## beta-silicon nitride, Zn<sub>Si</sub> center, charge 0, spin 1, about Cs symmetry, nucleus: Zn with 4 N at 1.89 to 1.99 Å, part of the defect, 1.95 Å from the atom with the most spin
r2SCAN on HSE06 geometries results
net spin on the atom (in its Voronoi cell): 0.037 electrons

## gas-phase dissociative ionization e⁻ + WPhF5 → WPhF4⁺ + F + 2 e⁻
B2GP-PLYP-D3(BJ)//ωB97X-D3(BJ) results
remark: not checked against measurements
thermochemical threshold energy at 0 K: 11.85 eV

## amorphous SiO<sub>2</sub> with 4.1 OH/nm², reaction O-H* + MoF6 → O-MoF5* + HF at a full inhibitor layer of trimethoxy(propyl)silane (bound by Si(nPr)(OMe)3 + H* → SiC5H13O2* + CH4O; 2.8 per nm²), slab cell with a surface area of 1.45 nm²
r2SCAN+rVV10 results
remark: one patch of a glass that a learned potential made; the slab has a lower form
reacting H-F distance at the transition state: 1.10 Å
reacting Mo-O distance at the transition state: 2.13 Å
reacting O-H distance at the transition state: 1.26 Å
reacting Mo-F distance at the transition state: 2.19 Å

## Σ17 (223)[1-10] STGB in CsCl-type RhAl
PBEsol results
remark: not checked against measurements
work of separation: 3.36 J/m²

## W(110) with a terrace F coverage of 8.0 nm⁻², etch step *WF5 + *F → WF6(g) (the W is an adatom, and takes F from the terrace), A = 1.13 nm² per surface cell
RPBE//r2SCAN+rVV10 results
remark: not checked against measurements
reaction energy (to the separated products): 0.76 eV
reaction energy (to the adsorbed products, before desorption): 1.52 eV
desorption energy of the gaseous product: -0.76 eV

## gaseous Bi(SiH3)⁺, doublet, cation of: (silyl)bismuth
ωB97X-D3(BJ) results
Bi-Si distance: 2.630 Å

## (110) surface of molybdenum with a 2×1 superstructure of oxygen in threefold hollows at half-monolayer coverage, C atom (in C4H9S; bonded to 2 H and 2 C; one of 2 alike) of reacted BuSH (split into C4H9S (on Mo) and H (on Mo)), θ = 0.89 nm⁻²
r2SCAN ΔSCF on r2SCAN+rVV10 geometries results
remark: its lab check passed, but had no case like this; other products may be lower; the hole is probably overscreened in this small cell
core-level C 1s binding energy (from the Fermi level, calibrated to one measured line): 284.68 eV

## first transition state in the aqueous cleavage of the Si-Si bond of SiH2(OH)-Si(SiH3)(GeH3)2 (a cluster model of SiGe) by water, 3 further explicit waters, in pure water, direct path with no adduct; at this point: Si-O forms, Si-Si breaks and 2 H transfers
B3LYP-D4/C-PCM results
Si-Si distance (bond to the leaving group): 2.772 Å
magnitude of the imaginary frequency: 85 cm-1
Si-O distance (forming bond): 1.766 Å
angle between the forming bond and the bond to the leaving group: 169 degrees

## P21/c ZrO<sub>2</sub> with 3.12% of the cations replaced by Ba and 6.25% by Nb, zero stress, one Zr<sub>29</sub>Nb<sub>2</sub>BaO<sub>64</sub> special quasirandom structure (SQS)
r2SCAN+rVV10 results
remark: not checked against measurements
Hill bulk modulus: 160 GPa
Hill shear modulus: 89 GPa

## InGaZnO<sub>4</sub> (amorphous), O atom (bonded to 4 In; 3.58 Å from the defect) at an O vacancy (charge 0; the missing O was bonded to 1 In, 1 Ga and 1 Zn; nearest metals In at 1.8 Å, Zn at 1.9 Å, Ga at 2.3 Å, In at 2.9 Å and In at 3.5 Å)
HSE06 on r2SCAN geometries results
remark: such values missed their lab check; a learned potential made the glass
quadrupole coupling C_Q of ¹⁷O: -2.53 MHz

## gaseous SiH(NH2)3, name: triaminosilane
binary-encounter-Bethe (BEB) theory on Hartree-Fock orbitals with an ωB97M-V threshold results
remark: not checked against measurements
peak total electron-impact ionization cross section: 10.9 Å²
electron energy at the peak of the ionization cross section: 76 eV

## Ga<sub>2</sub>O<sub>3</sub> (amorphous), O atom (neighbours Ga at 1.92 Å (which has 5 O), Ga at 1.94 Å (6 O), Ga at 1.96 Å (5 O); 3.09 Å from the defect) at an O vacancy holding one H (charge +1; as H on metal; the missing O was bonded to 3 Ga; nearest metals Ga at 1.7 Å, Ga at 1.8 Å, Ga at 2.4 Å, Ga at 3.0 Å and Ga at 3.1 Å)
r²SCAN results
remark: such values missed their lab check; a learned potential made the glass; includes a lasting rearrangement of the glass
quadrupole coupling C_Q of ¹⁷O: -4.36 MHz
field-gradient asymmetry η: 0.82